First-principles data

formula  space group  theory  result
CdFe2O6Pa  P1  r2SCAN+U  net spin moment with SOC 1.00 μB per formula unit
ZnCrPuO6  P-31c  r2SCAN+U  net spin moment 0.44 μ_B/atom